Ag5Cu (P4/mmm), (110) surface, 8.1 Å slab
functional: PBEsol
surface energy: 1.19 J/m2

Bi2Sr3 (P-3m1), (11-20) surface, 14.1 Å slab
functional: WC
remark: doubtful: it includes the strain energy of another functional's geometry
surface energy: 0.54 J/m2

In6Mg5Sr (Cmmm), (010) surface, 7.1 Å slab
functional: LDA
remark: doubtful: it includes the strain energy of another functional's geometry
surface energy: 0.86 J/m2

FeMoNiPt (I-4m2), (100) surface, 3.6 Å slab
functional: BEEF-vdW
remark: doubtful: it includes the strain energy of another functional's geometry
surface energy: 2.33 J/m2

GeMoO2 (R-3m), (11-20) surface, 5.6 Å slab
functional: PBEsol
surface energy: 1.07 J/m2

Co (Fm-3m), (111) surface, 10.0 Å film
functional: PBEsol+SOC
surface energy: 2.47 J/m2
lab value: Co (Fm-3m): mean surface energy 2.282 J/m² (high temperature, near melting point)

CaF6Mn (C2/m), (100) surface, 11.7 Å slab
functional: optPBE-vdW
remark: doubtful: it includes the strain energy of another functional's geometry
surface energy: 0.40 J/m2

PtSi2Ti2 (P4/mbm), (100) surface, 6.2 Å slab
functional: PBEsol
surface energy: 2.25 J/m2

CuGaZr (F-43m), (110) surface, 8.4 Å slab
functional: HSE06
remark: doubtful: it includes the strain energy of another functional's geometry
surface energy: 2.08 J/m2

Au5Cu (P-62m), (10-10) surface, 17.0 Å slab
functional: r2SCAN+SOC
surface energy: 1.11 J/m2

PtTa5 (C2/m), (110) surface, 9.5 Å slab
functional: r2SCAN+SOC
remark: doubtful: it includes the strain energy of another functional's geometry
surface energy: 2.95 J/m2

CdCl6Rb2Sn (R-3), (10-10) surface, 8.7 Å slab
functional: PBEsol
surface energy: 0.13 J/m2